DFT (r2SCAN) gives cubic Cu1 Ni4 Se8 (001) [F-43m] (14.8 Å slab) a surface energy of 0.3 J/m².
BLYP predicts that the (100) surface of tetragonal magnesium silicide (Mg2Si) [P4/nmm] (6.2 Å slab) (remark: doubtful: it includes the strain energy of another functional's geometry) has a surface energy of 0.7 J/m².
DFT-PBEsol predicts that the (100) surface of FeIr2Rh [I-4m2] (5.6 Å film) has a surface energy of 3.1 J/m².
HISS predicts that monoclinic Ni1 Pt2 Y3 (001) [P21/m] (10.5 Å slab) (remark: doubtful: it includes the strain energy of another functional's geometry) has a surface energy of 1.4 J/m².
rev-vdW-DF2 gives the (100) surface of La2STe2 [Cmc21] (9.0 Å film) (remark: doubtful: it includes the strain energy of another functional's geometry) a surface energy of 0.7 J/m².
r2SCAN+D3(BJ)-ATM predicts that the (110) surface of LiScIrSb [F-43m] (9.0 Å film) has a surface energy of 1.4 J/m².
DFT-PBEsol predicts that hexagonal Au1 Ba1 Sn1 (11-20) [P-6m2] (4.9 Å slab) has a surface energy of 0.7 J/m².
SevenNet-l3i5 (machine-learned potential) predicts that the (010) surface of Ca3Zn2As4 [C2/m] (8.2 Å film) has a surface energy of 0.7 J/m².